| formula | case | functional | remark | result |
|---|---|---|---|---|
| clean Ru(0001) | reaction [C2H3O2]* + HfCp2Cl2 → Cl* + [C2H3O2]Hf(C5H5)2Cl* (HfCp2Cl2 = dichlorobis(cyclopentadienyl)hafnium) at a full inhibitor layer of acetic acid (bound by AcOH → C2H3O2* + ½ H2; 7.6 per nm²), 1.57 nm² cell, gas at 10 Pa | transition-state theory on r2SCAN+rVV10 | not checked against measurements; from a constrained structure, not a true saddle; the final products' energy is unknown; with estimated vibrations | log₁₀ of the net reaction rate per surface site (s⁻¹) at 150 °C, side reactions ignored -40.3; log₁₀ of the net reaction rate per surface site (s⁻¹) at 250 °C, side reactions ignored -33.0; log₁₀ of the net reaction rate per surface site (s⁻¹) at 350 °C, side reactions ignored -28.1 |
| clean Cu(111) | reaction CoCp2 → C10H9Co* + H* (by C-H scission; CoCp2 = bis(cyclopentadienyl)cobalt) at a full inhibitor layer of butanethiol (bound by BuSH → C4H9S* + ½ H2; 6.1 per nm²), less one molecule per cell,, 1.48 nm² cell, gas at 10 Pa | transition-state theory on optB88-vdW//r2SCAN+rVV10 | not checked against measurements; assumes that the H is carried off; with estimated vibrations | log₁₀ of the net reaction rate per surface site (s⁻¹) at 150 °C, side reactions ignored -20.5; log₁₀ of the net reaction rate per surface site (s⁻¹) at 250 °C, side reactions ignored -16.9; log₁₀ of the net reaction rate per surface site (s⁻¹) at 350 °C, side reactions ignored -14.3 |
| amorphous SiO2 with 4.1 OH per nm² | reaction O-H* + MoCl5 → O-MoCl4* + HCl at a full inhibitor layer of trimethoxy(phenyl)silane (bound by SiPh(OMe)3 + H* → SiC8H11O2* + CH4O; 2.1 per nm²), 1.45 nm² cell, gas at 10 Pa | transition-state theory on r2SCAN+rVV10 | not checked against measurements; an unconfirmed saddle; one patch of a glass that a learned potential made; the slab has a lower form; with estimated vibrations | log₁₀ of the net reaction rate per surface site (s⁻¹) at 250 °C, side reactions ignored -2.2; log₁₀ of the net reaction rate per surface site (s⁻¹) at 400 °C, side reactions ignored -2.0; log₁₀ of the net reaction rate per surface site (s⁻¹) at 550 °C, side reactions ignored -1.7 |
| bare Mo(110) | reaction MoO2Cl2 → MoO2Cl* + Cl* at a full inhibitor layer of trimethylamine (bound by NMe3 → C3H8N* + ½ H2; 3.3 per nm²), 1.54 nm² cell, gas at 10 Pa | transition-state theory on optB88-vdW//r2SCAN+rVV10 | not checked against measurements; the product can fall back, so it assumes a further step that takes 1 s; with estimated vibrations | log₁₀ of the net reaction rate per surface site (s⁻¹) at 250 °C, side reactions ignored -5.1; log₁₀ of the net reaction rate per surface site (s⁻¹) at 400 °C, side reactions ignored -3.9; log₁₀ of the net reaction rate per surface site (s⁻¹) at 550 °C, side reactions ignored -3.2 |
| a-Si₃N₄ with an areal density of 4.3 per nm² for NH₂ and 4.3 per nm² for NH | reaction N-H* + Si3H8 → N-SiH(SiH3)2* + H2, 1.16 nm² cell, gas at 10 Pa | transition-state theory on rev-vdW-DF2//r2SCAN+rVV10 | this method missed its lab check on sticking probabilities; a higher saddle may lie on the way; a lower path may exist; its edge-sharing tetrahedra may be unusually reactive; one patch of a glass that a learned potential made; the slab has a lower form; with estimated vibrations | log₁₀ of the net reaction rate per surface site (s⁻¹) at 150 °C, side reactions ignored -11.5; log₁₀ of the net reaction rate per surface site (s⁻¹) at 250 °C, side reactions ignored -9.7; log₁₀ of the net reaction rate per surface site (s⁻¹) at 350 °C, side reactions ignored -8.4; log₁₀ of the net reaction rate per surface site (s⁻¹) at 450 °C, side reactions ignored -7.5 |
| bare W(110) | reaction Mo(NtBu)2(NMe2)2 → Mo(NtBu)2(NMe2)* + NMe2* (Mo(NtBu)2(NMe2)2 = bis(tert-butylimido)bis(dimethylamido)molybdenum) at a full inhibitor layer of (dimethylamino)trimethylsilane (bound by SiMe3(NMe2) → SiC5H14N* + ½ H2; 2.0 per nm²), less one molecule per cell,, 1.48 nm² cell, gas at 10 Pa | transition-state theory on rev-vdW-DF2//r2SCAN+rVV10 | not checked against measurements; an unconfirmed saddle; the inhibitors move aside, over an unknown barrier; the product can fall back, so it assumes a further step that takes 1 s; with estimated vibrations | log₁₀ of the net reaction rate per surface site (s⁻¹) at 150 °C, side reactions ignored 1.2; log₁₀ of the net reaction rate per surface site (s⁻¹) at 250 °C, side reactions ignored 1.0; log₁₀ of the net reaction rate per surface site (s⁻¹) at 350 °C, side reactions ignored 0.8 |
| clean (100) surface of TiN | reaction MoO2Cl2 → MoO2Cl* + Cl* at a full inhibitor layer of butanal (bound by butanal → C4H7O* + ½ H2; 5.6 per nm²), 1.78 nm² cell, gas at 10 Pa | transition-state theory on r2SCAN+rVV10 | not checked against measurements; from a constrained structure, not a true saddle; the product can fall back, so it assumes a further step that takes 1 s; the top may be a constrained point on the way into the layer; with estimated vibrations | log₁₀ of the net reaction rate per surface site (s⁻¹) at 250 °C, side reactions ignored -5.4; log₁₀ of the net reaction rate per surface site (s⁻¹) at 400 °C, side reactions ignored -7.4; log₁₀ of the net reaction rate per surface site (s⁻¹) at 550 °C, side reactions ignored -8.6 |
| amorphous Al₂O₃ with 7.2×10¹⁴ OH/cm² | reaction O-H* + AlMe2(OiPr) → O-AlMe2* + iPrOH (AlMe2(OiPr) = isopropoxodimethylaluminium) at a full inhibitor layer of acetylacetone (enol) (bound by Hacac + OH* → C5H7O2* + H2O; 3.6 per nm²), less one molecule per cell,, 1.11 nm² cell, gas at 10 Pa | transition-state theory on optB88-vdW//r2SCAN+rVV10 | not checked against measurements; from a constrained structure, not a true saddle; one patch of a glass that a learned potential made; the slab has a lower form; with estimated vibrations | log₁₀ of the net reaction rate per surface site (s⁻¹) at 150 °C, side reactions ignored 4.4; log₁₀ of the net reaction rate per surface site (s⁻¹) at 250 °C, side reactions ignored 4.3; log₁₀ of the net reaction rate per surface site (s⁻¹) at 350 °C, side reactions ignored 4.2 |
| H/Ge(100)-(2×1) at one H per dimer atom | reaction GeH4 → GeH3* + H*, 1.28 nm² cell, gas at 10 Pa | transition-state theory on HSE06-D3(BJ)//r2SCAN+rVV10 | r2SCAN+rVV10 missed its lab check on sticking probabilities; with estimated vibrations | log₁₀ of the net reaction rate per surface site (s⁻¹) at 150 °C, side reactions ignored -17.5; log₁₀ of the net reaction rate per surface site (s⁻¹) at 250 °C, side reactions ignored -13.6; log₁₀ of the net reaction rate per surface site (s⁻¹) at 350 °C, side reactions ignored -10.9; log₁₀ of the net reaction rate per surface site (s⁻¹) at 450 °C, side reactions ignored -9.0 |
| amorphous HfO₂ with 6.7×10¹⁴ OH/cm² | reaction O-H* + Hf(MeCp)2Me(OMe) → O-Hf(MeCp)2Me* + MeOH (Hf(MeCp)2Me(OMe) = methoxo(methyl)bis(methylcyclopentadienyl)hafnium) at a full inhibitor layer of butanethiol (bound by BuSH + OH* → C4H9S* + H2O; 3.3 per nm²), 1.19 nm² cell, gas at 10 Pa | transition-state theory on r2SCAN+rVV10 | not checked against measurements; a surface atom is drawn up, over an unknown barrier; an unconfirmed saddle; one patch of a glass that a learned potential made; other bonds change too; the separated products may be too high; with estimated vibrations | log₁₀ of the net reaction rate per surface site (s⁻¹) at 150 °C, side reactions ignored -13.4; log₁₀ of the net reaction rate per surface site (s⁻¹) at 250 °C, side reactions ignored -11.8; log₁₀ of the net reaction rate per surface site (s⁻¹) at 350 °C, side reactions ignored -10.6 |
| (OH + H)/Si(100)-(2×1) (1 OH and 1 H per dimer, all OH on the same side of the row) | reaction O-H* + Ru(EtCp)2 → O-Ru(EtCp)* + EtCpH (Ru(EtCp)2 = bis(ethylcyclopentadienyl)ruthenium) at a full inhibitor layer of (dimethylamino)trimethylsilane (bound by SiMe3(NMe2) + H* → SiC3H9* + C2H7N; 3.4 per nm²), less one molecule per cell,, 1.18 nm² cell, gas at 10 Pa | transition-state theory on rev-vdW-DF2//r2SCAN+rVV10 | not checked against measurements; a higher saddle may lie on the way; a spectator ligand has slipped on or left its metal; an unconfirmed saddle; the separated products may be too high; with estimated vibrations | log₁₀ of the net reaction rate per surface site (s⁻¹) at 150 °C, side reactions ignored -38.2; log₁₀ of the net reaction rate per surface site (s⁻¹) at 250 °C, side reactions ignored -31.5; log₁₀ of the net reaction rate per surface site (s⁻¹) at 350 °C, side reactions ignored -27.0 |
| bare C54-phase TiSi₂(001) | reaction HfCl4 → HfCl3* + Cl* at a full inhibitor layer of 3-hexyne (bound by hexyne → C6H9* + H*; 2.6 per nm²), 1.57 nm² cell, gas at 10 Pa | transition-state theory on r2SCAN+rVV10 | not checked against measurements; an unconfirmed saddle; other bonds change too; the product can fall back, so it assumes a further step that takes 1 s; the slab has a lower form; with estimated vibrations | log₁₀ of the net reaction rate per surface site (s⁻¹) at 150 °C, side reactions ignored -22.1; log₁₀ of the net reaction rate per surface site (s⁻¹) at 250 °C, side reactions ignored -20.5; log₁₀ of the net reaction rate per surface site (s⁻¹) at 350 °C, side reactions ignored -19.4 |